crystal	space group	case	functional	DOS near EF (about ±0.2 eV) [states/eV per atom]	spin polarisation in the vicinity of the Fermi level [%]	highest spin magnetic moment among all atomic sites [μB]
Pd₂Pt₂Co	No. 139	15 GPa	DFT-LDA	1.283	-7.07	1.889